La-substituted wurtzite Al0.75Sc0.25N (2.08% cation-site substitution), cell relaxed to zero stress, single Al35Sc12LaN48 SQS, all units switched together via the layered hexagonal phase by HSE06 on r2SCAN+rVV10 geometries (remark: not checked against measurements) => switching barrier E_b 140.1 meV per formula unit
Sc-substituted wurtzite AlN (27.1% cation-site substitution), (0001) layer, -1% biaxial strain, one quasi-random Al35Sc13N48 structure, lowest polarization-inversion path found with no constraint on the path, 48 formula units by HSE06 on r2SCAN+rVV10 geometries (remark: not checked against measurements) => switching barrier E_b 77.9 meV per formula unit
Pca2₁ Hf0.5Zr0.5O2 with 3.12% Mg on cation sites, compensated by vacancies on 1.56% of O sites, stress-free, single Zr16Hf15MgO63 special quasirandom structure, lowest-barrier path found without constraints for polarization reversal in 32 formula units by r2SCAN+rVV10 (remark: not checked against measurements; its saddle is one of uniform reversal) => switching barrier E_b 44.9 meV per formula unit
Pca2_1 HfO2:(Gd,Ce) with 6.25% Gd and 3.12% Ce on the cation sublattice and 1.56% charge-compensating V_O on the O sublattice, zero external stress, single Hf29Gd2CeO63 SQS cell, concerted ferroelectric switching by O migration across the cation layers via Pbcm by DFT (LDA) (remark: not checked against measurements) => switching barrier E_b 157.7 meV per formula unit, total energy change on polarization reversal with the dopant configuration frozen 17.5 meV per formula unit, spontaneous polarisation along c, taken as half the switched charge 68.4 μC/cm²